Calculations on CsKNH$_{5}$ [Cm] with PET-MAD-S 1.6 (machine-learned potential) yield an elastic Debye temperature of 198.1 K. With PBEsol, we obtain for the (10$\bar{1}$0) facet of Zr-Au-In compound ZrAuIn [P$\bar{6}$2m] (d$_{slab}$ = 12.4 Å) a density of states within about 0.2 eV of the Fermi level of 0.824 states/eV per atom. Calculations on IrCuAl2 [Fm-3m] with PBEsol yield a density of states within about 0.4 eV of the Fermi level of 0.376 states/eV per atom. With r2SCAN, we obtain for Cd substituting for Nb in C15 NbCo2 [Fd-3m] (1 in 8) a lattice constant a of 6.791 Å, a mean distance from the doped site to its 16 nearest neighbours of 2.842 Å and a change in volume per atom of 5.355 %. With HSE12s+SOC, we obtain for the (11$\bar{2}$0) facet of lanthanum yttrium copper silicide LaYCu$_{2}$Si$_{2}$ [P$\bar{3}$m1] (d$_{slab}$ = 8.3 Å) (remark: doubtful: the cells may differ in a second way, such as a distortion that only some of them made, so their differences needn't come from the stated change) a work function of 3.5 eV. Calculations on the neutral Pt vacancy (V$_{\mathrm{Pt}}$) (site 2 of 2) in Cr-Pt compound CrPt$_{4}$ [C2/m] (supercell of 30 atoms, under chromium-rich conditions) with PBEsol yield a defect formation energy of 1.2 eV. Calculations on Mg substituting for Ti (6-fold site) in Ti2Co [Fd-3m] (1 in 16) with r2SCAN yield a substitution energy of 1.2 eV. Calculations on the neutral Sn vacancy (V$_{\mathrm{Sn}}$) (site 3 of 3) in In-Au-Ni-Sn compound InAuNiSn [P3m1] (36-site supercell) with r2SCAN yield a density of states within about 0.4 eV of the Fermi level of 0.454 states/eV per atom. Calculations on Sb substituting for Te (site 3 of 5) in a sheet of In2Ga4Te5Se (1 in 15) with LDA (remark: doubtful: it includes the strain energy of another functional's geometry) yield a substitution energy of 1.4 eV. With optB86b-vdW, we obtain for the neutral N vacancy (V$_{\mathrm{N}}$) (next to 1 In, 4 Sc and 1 Y) in ordered YSc$_{2.5}$In$_{0.5}$N$_{4}$ [P4/mmm] (32-atom cell, μ$_{i}$ = μ$_{i}$(pure element)) (remark: doubtful: it includes the strain energy of another functional's geometry) a defect formation energy of 3.1 eV. With r2SCAN, we obtain for SrPb3Ge2Se8 [C2] a density of 6.095 g/cm³, a mean distance to the nearest neighbour of 2.547 Å, a lattice constant a of 10.44 Å, a lattice constant b of 7.527 Å, a lattice constant c of 10.31 Å and a β of the conventional cell of 91.10 °. With HSE06+D3, we obtain for a nanosheet of Bi$_{2}$Sb$_{4}$STe$_{8}$ [Cm] (layer count 2) (remark: doubtful) an electron affinity of 4.4 eV. Calculations on Mg$_{3}$SSe$_{2}$(010) [Cc] (d$_{slab}$ = 12.4 Å) with PBEsol yield an electron affinity of 3.4 eV. With BEEF-vdW, we obtain for the Ir-Sn-Pb compound Ir$_{4}$Sn$_{3}$Pb [Imm2] a density of states within about 0.4 eV of the Fermi level of 0.479 states/eV per atom and an energy of mixing from IrSn and IrPb in the P63/mmc structure of 2.199 meV/atom. Calculations on ordered MgNi$_{5}$As$_{0.5}$P$_{1.5}$ [C2] with PET-OMat-S (machine-learned potential) yield a transverse speed of sound in a polycrystal of 2.858 km/s and an elastic Debye temperature of 409.6 K. With HSE06, we obtain for the Hf-Ni-Zn-Ga compound Hf$_{2}$Ni$_{4}$ZnGa [P$\bar{3}$m1] a density of states within about 0.2 eV of the Fermi level of 0.515 states/eV per atom.